Simulation summary

Crystal & Symmetry & Case & Method & Remark & Result & experimental value \\
\hline
TiGeF₆ & R3, No. 146 & (101̄1) facet & r2SCAN meta-GGA & perhaps lowered by a distortion & γ_surf 0.21 J m⁻² & - \\
ZnSrBaTeO₆ & R3̄, No. 148 & - & r2SCAN+rVV10 & - & volume 13.5 Å³/atom & - \\
In₂GeTe & P4̄m2, No. 115 & - & DFT (PBEsol) & - & incompressibility 42 GPa & - \\
Bi₅La₃O₈I₄Cl₄ & Pmm2, No. 25 & - & DD-RSH-CAM with spin-orbit coupling & - & computed DD-RSH-CAM Eg(min. direct) − Eg(fundamental) 0.15 eV & - \\
NiTe₃ & P2/m, No. 10 & (201) facet, spin-paired calculation & r2SCAN+rVV10 & - & workfunction 4.91 eV & - \\
SnCaAs₂ & I4̄2d, No. 122 & - & HSE06+D3 & - & volume 27.2 Å³/atom & - \\
Y2Se3 & P-3m1 & - & r2SCAN+rVV10 & - & volume 28.6 Å³/atom & - \\
Mn2ScTaO6 & P1 & - & r2SCAN+U & - & largest atomic magnetic moment 4.16 μB; magnetization 0.00 T; magnetic energy difference ΔE = E_other − EFM (lowest-energy other order) -12 meV per magnetic atom & - \\
S₄O₁₁ & P1, No. 1 & - & r2SCAN meta-GGA & - & density 2.30 g/cc; decomposition energy (negative if stable) 30 meV/atom; cohesive energy 3.94 eV per atom & - \\
Ba₃Si₂Te₂ & P2/c, No. 13 & - & HSE06 hybrid DFT & - & computed band-gap energy 1.52 eV & - \\
YLa₂CsTe₄ & R3̄m, No. 166 & - & r2SCAN+rVV10 & - & incompressibility 41 GPa & - \\
Bi₁₃InPd₇ & R3, No. 146 & - & r2SCAN meta-GGA & - & net magnetization 0.00 μB per atom & - \\
Mo₂₄Se₃₁ & R3, No. 146 & (101̄4) facet & r2SCAN meta-GGA & - & r2SCAN energy change on adsorption of NH₃ without dissociation -1.39 eV & - \\
Fe₃Gd₄O₁₂ & P1̄, No. 2 & - & r2SCAN meta-GGA & the magnetic order is undecided & largest atomic magnetic moment 6.86 μB; magnetization 0.52 T; magnetic energy difference ΔE = E_other − EFM (lowest-energy other order) -18 meV per magnetic atom & - \\
KAgIn2S4 & I-4 & - & r2SCAN+rVV10 & - & volume 25.1 Å³/atom & - \\
WMgNaN₃ & C2/m, No. 12 & - & r2SCAN meta-GGA & - & volume 13.1 Å³/atom & - \\
MoLiTe₂Cl & R3m, No. 160 & - & HSE06 hybrid DFT & - & computed band-gap energy 0.91 eV & - \\
Al₄Ac & P6̄m2, No. 187 & - & r2SCAN meta-GGA & - & spin polarization P of the electric current (P < 0 for minority spin) 0.00 %; minimum directional plasma frequency 4.86 eV; maximum directional plasma frequency ωp,max 4.86 eV; ρλ figure of merit 16.3 10⁻¹⁶ Ω m²; resistivity × electron MFP, best axis 16.2 10⁻¹⁶ Ω m²; ρλ along the worst axis 16.5 10⁻¹⁶ Ω m² & - \\
silicon carbide (SiC) & P3̄m1, No. 164 & - & r2SCAN meta-GGA & - & computed band-gap energy 0.72 eV & SiC (phase not stated): band gap = 3.3 eV \\
Pt₅NiCo₃ & C2, No. 5 & - & r2SCAN meta-GGA & - & density 16.46 g/cc; decomposition energy (negative if stable) 46 meV/atom; cohesive energy 5.35 eV per atom; density of states at the Fermi level 0.76 per eV per atom & - \\
Ga₂Ta₄C₃ & P3̄m1, No. 164 & (0001) facet & r2SCAN meta-GGA & - & γ_surf 1.51 J m⁻² & - \\
ZrScN₂ & P4/nmm, No. 129 & - & r2SCAN meta-GGA & - & incompressibility 240 GPa & - \\
Fe2Ga & Pnma & (101) surface & r2SCAN meta-GGA & - & workfunction 4.49 eV & - \\
Ni₇CuLa₁₆O₃₂ & P1̄, No. 2 & - & r2SCAN+U & - & density 6.97 g/cc; decomposition energy (negative if stable) 14 meV/atom & - \\